Calculated properties

Compound & Space group & System & Functional & Remark & Result \\
\hline
monoclinic HfO$_2$ & P2$_1$/c & defect pair of an aluminum substitutional on hafnium and a fluorine interstitial defect, charge -1, spin 1/2, about C1 symmetry, nucleus: O with 1 O at 2.07 Å, 3 Hf at 2.19 to 2.24 Å and 1 F at 2.36 Å, part of the defect and with the most spin & r²SCAN on HSE06 geometries & this charge is never the stable one; in a test radical the isotropic part was over 25% off the all-electron value & Fermi contact hyperfine coupling a$_{iso}$ of ¹⁷O -88.4 MHz; oxygen-17 anisotropic hyperfine constant b, defined by A∥ = a + 2b -94.4 MHz \\
Y,F-codoped t-Hf$_{0.5}$Zr$_{0.5}$O$_2$ (P42/nmc) with 6.25% Y on the cation sublattice and 3.12% F on the anion sublattice & - & stress-free, Hf$_{15}$Zr$_{15}$Y$_2$O$_{62}$F$_2$ SQS supercell, one configuration & DFT-r2SCAN & not checked against measurements; the tetragonal cell has distorted in this method & calculated electronic band gap (counting any defect levels) 4.69 eV \\
amorphous In-Ga-Zn oxide (In:Ga:Zn = 3:1:2) & - & O atom (bonded to 1 In and 3 Zn; 3.23 Å from the defect) at an O vacancy (charge 0; the missing O was bonded to 3 In and 1 Zn; nearest metals Zn at 1.6 Å, In at 1.9 Å, In at 2.5 Å, In at 2.9 Å and In at 3.1 Å) & HSE06 on r²SCAN geometries & such values missed their lab check; a learned potential made the glass; it may ionize in a larger cell & C_Q (e²qQ/h) of ¹⁷O 2.09 MHz \\
amorphous AlF3 & - & reaction Al* + 3 F* + HBr(g) → Al vacancy + AlF2Br(g) + HF(g) at a top Al atom (originally bonded to 5 F), 1.39 nm² cell & HSE06-D3(BJ)//r²SCAN+rVV10 & r2SCAN+rVV10 missed its lab check on which materials etch; one site of one small amorphous model & ΔE$_{overall}$ per atom removed 4.07 eV \\
the reaction CHCHCCCHCHC* → CCHCHC* + CHCHC* on Ir(211) & - & - & rev-vdW-DF2 & not checked against measurements & reaction energy E$_{rxn}$, non-interacting separate adsorbates -0.76 eV \\
2-atom Ir cluster supported on α-cristobalite SiO$_2$(101) with a single-silanol density of 4.9 nm⁻² & - & adsorbed without reacting with the surface & r²SCAN+rVV10 & this method missed its lab check; rests on an intact structure that is metastable against reacting with the surface; the flat form isn't level & energy of the heaped or upright form less the flat-lying form -0.26 eV \\
gas-phase reaction ZnClBr → ZnBr + Cl & - & - & a collision-limit estimate on CCSD(T)//PBE0-D3(BJ) & not checked against measurements & log₁₀ of the upper-bound high-pressure-limit rate coefficient in s⁻¹ at 200 °C -30.6; log₁₀ of the upper-bound high-pressure-limit rate coefficient in s⁻¹ at 300 °C -22.4; log₁₀ of the upper-bound high-pressure-limit rate coefficient in s⁻¹ at 400 °C -16.6 \\
one Cl atom replacing one O atom in amorphous In-Zn oxide (In:Zn atomic ratio 1:2) & - & 4-fold O site, pre-defect distances 2.02/2.04 Å to Zn and 2.09/2.16 Å to In & HSE06 (relaxed in HSE06) & a learned potential made the glass; not checked against measurements; one site in one model & energy of the oxygen vacancy filling reaction with half a molecule of Cl$_2$ (defect charge 0 unfilled and +1 filled, Fermi level at the conduction band minimum, negative if favoured) -1.64 eV; energy of the oxygen vacancy filling reaction with half a molecule of Cl$_2$ (defect charge +2 unfilled and +1 filled, Fermi level at the conduction band minimum, negative if favoured) -1.20 eV \\
Hf$_{0.5}$Zr$_{0.5}$O$_2$ in the polar orthorhombic Pca2_1 structure with Y replacing 6.25% of the cations and O vacancies on 1.56% (compensating) and 3.12% (uncompensated) of the O sites & - & stress-free, Hf$_{15}$Zr$_{15}$Y$_2$O$_{61}$ SQS supercell, one configuration & r²SCAN+rVV10 & not checked against measurements & lattice constant a 5.260 Å; lattice constant b 5.053 Å; lattice constant c 5.077 Å \\
NH$_2$/NH-terminated β-Si$_3$N$_4$(0001) (6.0 NH$_2$/nm², 6.0 NH/nm²) & - & etch step (*N)2(*NH)Ge(NH2) + HF(g) + H2O(g) → (*N)2(*NH)GeF + H2O(g) + NH3(g) (HF replacing NH2, with H2O as the proton's relay; Ge in place of the reacting Si atom), 1.50 nm² surface cell & HSE06-D3(BJ)//r²SCAN+rVV10 & - & calculated gap between the highest occupied and lowest unoccupied levels of the thin slab before reaction, including surface states 4.15 eV; position of the slab's highest filled level prior to reaction, with the vacuum level set to zero -4.89 eV; LUMO level of the slab before the etch step (E$_{vac}$ = 0) -0.75 eV; calculated HOMO–LUMO gap of the thin slab after the step (including surface states, any gaseous product removed) 4.39 eV; E$_{HOMO}$ of the reacted slab (E$_{vac}$ = 0, any gas product removed) -5.09 eV; bottom of the slab's unoccupied states relative to vacuum at the end of the step, with any evolved gas removed -0.70 eV \\
the aqueous cleavage of the B-O bond of [B(OH)F2-OSiH3]⁻ (a cluster model of borosilicate glass) by water (helped by H3PO4) & - & 3 further explicit waters, etchant at 1 mol/L, dissociative path & r²SCAN-D4/SMD//B3LYP-D4 & this method missed its lab check & Δ‡G at 25 °C (greatest increase from the reactants or any preceding local minimum) 64.5 kJ mol⁻¹; per-bond log10 TST rate (rate in s⁻¹) for 1 M etchant at T = 25 °C 1.5 \\
CHNH$_2$ adsorbate on the Al/Ni-terminated NiAl(110) facet & - & - & RPBE//rev-vdW-DF2 & the same calculation in rev-vdW-DF2 missed its lab check & formation energy relative to CH$_4$(g), NH$_3$(g) and H$_2$(g) 2.26 eV \\